Formula  Space group  Functional  Remark  Highest Γ-point phonon frequency [cm⁻¹]
CsCl-type nickel beryllide  -  r2SCAN  without LO-TO splitting  503
ordered W0.25Mo0.75Te0.5Se1.5  P3m1, #156  r²SCAN+rVV10  without LO-TO splitting  350
BaLa2ZnO5 (barium lanthanum zinc oxide)  I4/mcm, #140  r2SCAN  without LO-TO splitting  622
Mo3 S2 Te4  P3m1, #156  r²SCAN+rVV10  has imaginary modes; without LO-TO splitting  425
Ge1 Na2 O4 Yb1  I-42m, #121  r2SCAN  without LO-TO splitting  685
Heusler Pd2MnSb  Fm-3m  r2SCAN  has imaginary modes; without LO-TO splitting  159
Mg1 O12 P3 Ti1 W1  Cc, #9  r²SCAN+U  without LO-TO splitting  1227
Cs3W2Cl9 (cesium tungsten chloride)  P63/mmc, #194  r²SCAN+U+rVV10  without LO-TO splitting  326
NbVS4 (niobium vanadium sulfide)  Cmm2, #35  r²SCAN+rVV10  has imaginary modes; without LO-TO splitting  406
Fe1 Ge2 La1 O7  P21/c, #14  r²SCAN+U  without LO-TO splitting  873
Co1 La3 O6 S3 W1  P63/m, #176  r2SCAN  without LO-TO splitting  770
KLiSe (potassium lithium selenide)  P4/nmm, #129  r2SCAN  without LO-TO splitting  372
CsSnI3  P4/mbm  r²SCAN+rVV10  has imaginary modes; without LO-TO splitting  117
magnesium thioaluminate (MgAl2S4)  Fd-3m, #227  r2SCAN  without LO-TO splitting  423
B4 Ga1 Na3 O9  P21/m, #11  r2SCAN  without LO-TO splitting  1394
AgPdF4 (silver palladium fluoride)  C2/m, #12  r2SCAN  without LO-TO splitting  523